DFT results

Q: What does PBE0@PBE give for HSeY (space group P-6m2) (uniaxially strained by +0.8% along [11-20])?
A: The theoretical band gap is 2.9 eV.

Task: estimate the LDA result for rock-salt SrS (space group Fm-3m) (-1.2% uniaxial strain along [111]).
Answer: theoretical band gap 2.1 eV
In experiments on unstrained SrS (Fm-3m), the band gap is 4.1 eV (298 K).